r2SCAN + transition-state theory gives interstitial H in amorphous In-Zn oxide (In:Zn = 1:2) (156-atom sample no. 1) (remark: a learned potential made the glass; the activation energy is too high, to judge by measurements) an E$_{a}$ of defect diffusion in charge state +1, 100–400 °C of 1.14 eV and a lg(D$_{0}$ / cm² s⁻¹), charge state +1, Arrhenius fit over 100–400 °C of -1.2.

DD-PBE0 + transition-state theory with r2SCAN prefactors gives H interstitial in 1:4:1 (In:Ga:Zn) amorphous In-Ga-Zn oxide (174-atom model no. 7) (remark: a learned potential made the glass; the activation energy is too high, to judge by measurements) an E$_{a}$ of defect diffusion in charge state +1, 100–400 °C of 1.24 eV and a lg(D$_{0}$ / cm² s⁻¹), charge state +1, Arrhenius fit over 100–400 °C of -2.2.

HISS + transition-state theory with r2SCAN prefactors predicts that hydrogen interstitial in a-Ga$_{2}$O$_{3}$ (180-atom model no. 6) (remark: a learned potential made the glass; the activation energy is too high, to judge by measurements; the highest saddle's energy is only estimated) has an E$_{a}$ of defect diffusion in charge state +1, 100–400 °C of 1.68 eV and a lg(D$_{0}$ / cm² s⁻¹), charge state +1, Arrhenius fit over 100–400 °C of -2.0.

DD-PBE0 + transition-state theory with r2SCAN prefactors gives H_i in amorphous InGaZnO$_{4}$ generated with a cooling rate of 270 K/ps (168-atom model no. 2) (remark: a learned potential made the glass; the activation energy is too high, to judge by measurements) an E$_{a}$ of defect diffusion in charge state +1, 100–400 °C of 1.52 eV and a lg(D$_{0}$ / cm² s⁻¹), charge state +1, Arrhenius fit over 100–400 °C of -1.1.

r2SCAN + transition-state theory predicts that V_O defect in amorphous In-Ga-Zn oxide, In/Ga/Zn = 1/1/4 (156-atom model no. 6) (remark: a learned potential made the glass; not checked against measurements; corrected for the glass's own relaxation) has an E$_{a}$ of defect diffusion in charge state +2, 100–400 °C of 1.48 eV and a lg(D$_{0}$ / cm² s⁻¹), charge state +2, Arrhenius fit over 100–400 °C of -1.8.

HSE06 + transition-state theory with r2SCAN prefactors gives H interstitial in 1:3:6 (In:Ga:Zn) amorphous In-Ga-Zn oxide (154-atom model no. 6) (remark: a learned potential made the glass; the activation energy is too high, to judge by measurements) an E$_{a}$ of defect diffusion in charge state +1, 100–400 °C of 0.93 eV and a lg(D$_{0}$ / cm² s⁻¹), charge state +1, Arrhenius fit over 100–400 °C of -1.5.

r2SCAN + transition-state theory predicts that oxygen vacancy (V_O) in amorphous indium zinc oxide with In:Zn = 2:1 (168-atom model no. 5) (remark: a learned potential made the glass; not checked against measurements; corrected for the glass's own relaxation) has an E$_{a}$ of defect diffusion in charge state +2, 100–400 °C of 0.92 eV and a lg(D$_{0}$ / cm² s⁻¹), charge state +2, Arrhenius fit over 100–400 °C of -0.9.

DD-PBE0 + transition-state theory with r2SCAN prefactors gives V_O defect in amorphous In-Ga-Zn oxide, In/Ga/Zn = 10/1/1 (177-atom model no. 4) (remark: a learned potential made the glass; not checked against measurements; a lower path may be missing) an E$_{a}$ of defect diffusion in charge state +2, 100–400 °C of 1.22 eV and a lg(D$_{0}$ / cm² s⁻¹), charge state +2, Arrhenius fit over 100–400 °C of -2.0.

HSE06 + transition-state theory with r2SCAN prefactors predicts that interstitial H in amorphous In-Ga-Zn oxide (In:Ga:Zn = 5:1:3) (168-atom sample no. 5) (remark: a learned potential made the glass; the activation energy is too high, to judge by measurements) has an E$_{a}$ of defect diffusion in charge state +1, 100–400 °C of 1.68 eV and a lg(D$_{0}$ / cm² s⁻¹), charge state +1, Arrhenius fit over 100–400 °C of 0.2.

HSE06 + transition-state theory with r2SCAN prefactors gives V_O defect in amorphous In-Ga-Zn oxide, In/Ga/Zn = 2/1/1 (171-atom model no. 1) (remark: a learned potential made the glass; not checked against measurements; corrected for the glass's own relaxation) an E$_{a}$ of defect diffusion in charge state +2, 100–400 °C of 1.45 eV and a lg(D$_{0}$ / cm² s⁻¹), charge state +2, Arrhenius fit over 100–400 °C of -0.5.

HISS + transition-state theory with r2SCAN prefactors predicts that V_O defect in amorphous In-Ga-Zn oxide, In/Ga/Zn = 1/1/2 (mean value over samples) (remark: a learned potential made the glass; not checked against measurements) has an E$_{a}$ of defect diffusion in charge state +2, 100–400 °C of 1.47 eV.

HSE06 + transition-state theory with r2SCAN prefactors predicts that H interstitial in 1:2:1 (In:Ga:Zn) amorphous In-Ga-Zn oxide (171-atom model no. 1) (remark: a learned potential made the glass; the activation energy is too high, to judge by measurements) has an E$_{a}$ of defect diffusion in charge state +1, 100–400 °C of 1.35 eV and a lg(D$_{0}$ / cm² s⁻¹), charge state +1, Arrhenius fit over 100–400 °C of -0.9.

DD-PBE0 + transition-state theory with r2SCAN prefactors predicts that V_O defect in amorphous In-Ga-Zn oxide, In/Ga/Zn = 4/2/3 (168-atom model no. 6) (remark: a learned potential made the glass; not checked against measurements; corrected for the glass's own relaxation) has an E$_{a}$ of defect diffusion in charge state +2, 100–400 °C of 1.24 eV and a lg(D$_{0}$ / cm² s⁻¹), charge state +2, Arrhenius fit over 100–400 °C of -0.8.

DD-PBE0 + transition-state theory with r2SCAN prefactors predicts that H interstitial in 3:1:1 (In:Ga:Zn) amorphous In-Ga-Zn oxide (168-atom model no. 5) (remark: a learned potential made the glass; the activation energy is too high, to judge by measurements; the highest saddle's energy is only estimated) has an E$_{a}$ of defect diffusion in charge state +1, 100–400 °C of 1.30 eV and a lg(D$_{0}$ / cm² s⁻¹), charge state +1, Arrhenius fit over 100–400 °C of -0.6.

r2SCAN + transition-state theory predicts that hydrogen interstitial defect in a-Ga-Zn-O, Ga/Zn = 1/5 (150-atom model no. 1) (remark: a learned potential made the glass; the activation energy is too high, to judge by measurements) has an E$_{a}$ of defect diffusion in charge state +1, 100–400 °C of 1.30 eV and a lg(D$_{0}$ / cm² s⁻¹), charge state +1, Arrhenius fit over 100–400 °C of -0.8.

HSE06 + transition-state theory with r2SCAN prefactors predicts that oxygen vacancy (V_O) in amorphous indium gallium oxide with In:Ga = 1:1 (180-atom model no. 6) (remark: a learned potential made the glass; not checked against measurements) has an E$_{a}$ of defect diffusion in charge state +2, 100–400 °C of 1.44 eV and a lg(D$_{0}$ / cm² s⁻¹), charge state +2, Arrhenius fit over 100–400 °C of -0.1.

HSE06 (relaxed in HSE06) + transition-state theory with r2SCAN prefactors predicts that hydrogen interstitial defect in a-Ga-Zn-O, Ga/Zn = 2/1 (168-atom model no. 2) (remark: a learned potential made the glass; the activation energy is too high, to judge by measurements) has an E$_{a}$ of defect diffusion in charge state +1, 100–400 °C of 1.12 eV and a lg(D$_{0}$ / cm² s⁻¹), charge state +1, Arrhenius fit over 100–400 °C of -1.7.

HSE06 (relaxed in HSE06) + transition-state theory with r2SCAN prefactors predicts that V_O defect in amorphous In-Ga-Zn oxide, In/Ga/Zn = 2/1/3 (162-atom model no. 6) (remark: a learned potential made the glass; not checked against measurements) has an E$_{a}$ of defect diffusion in charge state +2, 100–400 °C of 1.29 eV and a lg(D$_{0}$ / cm² s⁻¹), charge state +2, Arrhenius fit over 100–400 °C of -1.5.

DD-PBE0 + transition-state theory with r2SCAN prefactors gives oxygen vacancy (V_O) in amorphous indium zinc oxide with In:Zn = 5:1 (174-atom model no. 1) (remark: a learned potential made the glass; not checked against measurements) an E$_{a}$ of defect diffusion in charge state +2, 100–400 °C of 1.22 eV and a lg(D$_{0}$ / cm² s⁻¹), charge state +2, Arrhenius fit over 100–400 °C of -1.8.

HISS + transition-state theory with r2SCAN prefactors predicts that interstitial H in amorphous In-Ga-Zn oxide (In:Ga:Zn = 3:1:2) (168-atom sample no. 6) (remark: a learned potential made the glass; the activation energy is too high, to judge by measurements; the highest saddle's energy is only estimated; corrected for the glass's own relaxation) has an E$_{a}$ of defect diffusion in charge state +1, 100–400 °C of 1.15 eV and a lg(D$_{0}$ / cm² s⁻¹), charge state +1, Arrhenius fit over 100–400 °C of -1.6.

HSE06 (relaxed in HSE06) + transition-state theory with r2SCAN prefactors predicts that hydrogen interstitial defect in a-Ga-Zn-O, Ga/Zn = 1/1 (162-atom model no. 4) (remark: a learned potential made the glass; the activation energy is too high, to judge by measurements) has an E$_{a}$ of defect diffusion in charge state +1, 100–400 °C of 1.20 eV and a lg(D$_{0}$ / cm² s⁻¹), charge state +1, Arrhenius fit over 100–400 °C of -1.5.

r2SCAN + transition-state theory predicts that hydrogen interstitial defect in a-In-Ga-O, In/Ga = 2/1 (180-atom model no. 4) (remark: a learned potential made the glass; the activation energy is too high, to judge by measurements) has an E$_{a}$ of defect diffusion in charge state +1, 100–400 °C of 1.28 eV and a lg(D$_{0}$ / cm² s⁻¹), charge state +1, Arrhenius fit over 100–400 °C of -1.8.

r2SCAN + transition-state theory predicts that H interstitial in 1:3:2 (In:Ga:Zn) amorphous In-Ga-Zn oxide (168-atom model no. 1) (remark: a learned potential made the glass; the activation energy is too high, to judge by measurements) has an E$_{a}$ of defect diffusion in charge state +1, 100–400 °C of 1.37 eV and a lg(D$_{0}$ / cm² s⁻¹), charge state +1, Arrhenius fit over 100–400 °C of -1.0.

r2SCAN + transition-state theory gives oxygen vacancy (V_O) in amorphous indium gallium oxide with In:Ga = 3:1 (180-atom model no. 8) (remark: a learned potential made the glass; not checked against measurements; corrected for the glass's own relaxation) an E$_{a}$ of defect diffusion in charge state +2, 100–400 °C of 1.35 eV and a lg(D$_{0}$ / cm² s⁻¹), charge state +2, Arrhenius fit over 100–400 °C of -0.3.